{"compound": "Na1 O4 Rh1 Zr1", "space_group": "Imma", "system": "Rh-on-Na antisite (Rh_Na)", "method": "r²SCAN with HSE06 band edges", "remark": "further charges may be stable", "trap level E_t − E_v (+/0) [eV]": 1.59, "trap depth E_c − E_t (+/0) [eV]": 1.49, "trap level E_t − E_v (0/-) [eV]": 1.98, "trap depth E_c − E_t (0/-) [eV]": 1.10, "trap level E_t − E_v (-/2-) [eV]": 2.18, "trap depth E_c − E_t (-/2-) [eV]": 0.90}
{"compound": "NiSeO4", "space_group": "Cmcm", "system": "(112) surface, ending in O over O", "method": "r²SCAN+U", "γ_surf [J/m²]": 0.61}
{"compound": "O8 Sn1 Te3", "space_group": "Ia3̄", "system": "Cl substituting for O (Cl_O), site 48e at 0.07 0.14 0.6", "method": "HSE06 hybrid DFT", "trap level E_t − E_v (+/-) [eV]": 3.27, "trap depth E_c − E_t (+/-) [eV]": 1.39}
{"compound": "VRuAs", "space_group": "F-43m", "system": "C on As's site, in the growth that favours it most", "method": "r²SCAN with HSE06 band edges", "remark": "further charges may be stable", "defect formation energy at the valence band maximum (q = +1) [eV]": 4.32, "defect formation energy at the valence band maximum (q = 0) [eV]": 4.74, "defect formation energy at the valence band maximum (q = -1) [eV]": 5.15}